Calculated properties

Si on the Ni site at the metastable NiAl(110)‖N-terminated wurtzite AlN(000-1) coincidence interface, 1 solute per 0.93 nm², 8:11 surface unit cell match, twist angle 12.4°, AlN strain 3.7% and -2.7% / DFT (PBEsol) (remark: the same calculation in r2SCAN missed its lab check; an idealized interface, with no sites tried inside the AlN; the clean interface may be only metastable; the conductor would break within itself first; the fracture surfaces are metastable) / change in Griffith work of interfacial separation per solute atom (Rice-Wang, negative if embrittling), solute on the NiAl fracture surface -0.62 eV
amorphous indium zinc oxide with an atomic In:Zn ratio of 2:1, O atom (bonded to 4 In; 2.82 Å from the defect) at an O vacancy with one H 3.1 Å away (charge -1; as H on metal; the missing O was bonded to 3 In; the metals nearest to the vacant site are In at 1.5 Å, In at 2.1 Å, In at 2.4 Å, Zn at 2.4 Å and In at 3.6 Å) / r2SCAN meta-GGA (remark: such values missed their lab check; a learned potential made the glass; it may ionize in a larger cell; metals trap two of the electrons, and in HSE06 such forms are almost never as stable as charge +1; includes a lasting rearrangement of the glass) / C_Q(¹⁷O) 1.88 MHz / η (EFG) 0.30
hexagonal La2O3 [P-3m1], Ge on La's site next to Si on La's site, charge +1, spin 1/2, about C1 symmetry, nucleus: La with 7 O at 2.31 to 3.01 Å, 4.88 Å from the atom with the most spin / HSE06 hybrid DFT (remark: this charge is never the stable one; the isotropic part lacks core polarization) / isotropic part of the ¹³⁹La hyperfine tensor 12.9 MHz / lanthanum-139 axial hyperfine parameter b (with A∥ = a + 2b) 2.39 MHz
amorphous Ga-Zn oxide (Ga:Zn = 1:1), Ga atom (neighbours O at 1.82, 1.87 and 1.92 Å; H at 1.54 Å; nearest metal Zn at 2.96 Å; 1.54 Å from the defect) at an O vacancy holding one H (charge -1; as H on metal; the missing O was bonded to 2 Ga and 1 Zn; nearest metals Zn at 1.7 Å, Ga at 1.7 Å, Ga at 2.1 Å, Zn at 3.4 Å and Ga at 3.5 Å) / HSE06 on r²SCAN geometries (remark: such values missed their lab check; a learned potential made the glass; metals trap two of the electrons) / ⁷¹Ga quadrupole coupling constant (C_Q) -31.1 MHz / η (EFG) 0.29
aqueous-phase scission of the zirconium–oxygen bond in Zr(OH)<sub>3</sub>-OZr(OH)<sub>3</sub> (a molecular model for ZrO<sub>2</sub>) by the OH⁻ ion, hydrolysis reaction, 4 additional explicit waters, etchant concentration 1 mol/L / ωB97M-V/C-PCM//B3LYP-D4 (remark: this method missed its lab check; the metal has fewer neighbors than in many solids, so may react far more easily than its film; the metal may hold too few waters; ωB97M-V's barriers on metals are below measured ones; forms with a further bridge, which can be much lower, were left out) / Gibbs free energy barrier at 25 °C (largest rise from the reactants or any preceding minimum) 43.8 kJ/mol / log10(k<sub>Eyring</sub>/s⁻¹) per bond at 25 °C with 1 mol/L etchant 5.1
Hf<sub>0.5</sub>Zr<sub>0.5</sub>O<sub>2</sub>:Ce (Pca2₁, Ce on 12.5% of cation sites), biaxially strained (0%) (111) film, single Hf<sub>14</sub>Zr<sub>14</sub>Ce<sub>4</sub>O<sub>64</sub> SQS, coherent polarization reversal by exchange of the polar and nonpolar spacer layers / HSE06 on r²SCAN+rVV10 geometries / theoretical band gap E<sub>g</sub> (at the transition state) 4.0 eV
bixbyite In2O3 [Ia-3], Mg on In's site next to N on O's site, charge +1, spin 1/2, on the In site with 6 O at a mean 2.19 Å, about C1 symmetry, nucleus: O with 1 N at 1.37 Å and 1 Mg at 2.12 Å, 1.37 Å from the atom with the most spin / r²SCAN on HSE06 geometries / ¹⁷O quadrupolar coupling constant C<sub>Q</sub> -11.3 MHz / Voronoi spin population of the atom 0.233 electrons
Si<sub>2</sub>CN<sub>4</sub> [Aea2, No. 41], Si-site Ir (Ir<sub>Si</sub>) / r²SCAN with HSE06 band edges / ZPL (e⁻ capture at q = 0) 3.03 eV / lattice relaxation energy for electron capture by the 0 charge state 0.75 eV / average vibrational quantum for electron capture by a centre of charge 0 95 meV / classical barrier for nonradiative electron capture in the 0 charge state 1.74 eV / full width at half maximum of the emission band at 300 K for electron capture at charge 0 0.64 eV